DFT results

## CF3 adsorbed on Si(100)-(2×1), with one Cl on each dimer atom, coverage 0.85 per nm², intact
r²SCAN+rVV10 results
remark: not checked against measurements; a bond of the surface opens
electronic adsorption energy ΔE_ads, exothermic negative: -0.37 eV

## CH4 on amorphous SiO2 bearing 2.1 nm⁻² –OSi(CH3)3 and 2.1 nm⁻² OH, molecular adsorption, coverage 0.69 nm⁻²
ωB97M-V//r²SCAN+rVV10 results
remark: not checked against measurements; one small patch, and a learned potential made the glass; the surface is metastable, as it has a lower form
electronic adsorption energy ΔE_ads, exothermic negative: -0.22 eV